First-principles data

With DFT-PBEsol, we obtain for Ga3AlSb4 (Pmm2) (+1.5% uniaxial strain along [010]) an elastic strain energy of 1.467 meV per atom and a σ (uniaxial, tension positive) of 1.139 GPa.

Calculations on trigonal CdZnO2 (P3m1) (+2% uniaxial strain along [0001], other dimensions held) with DFT-PBEsol yield an elastic strain energy of 2.991 meV per atom and a σ (uniaxial, tension positive) of 4.008 GPa.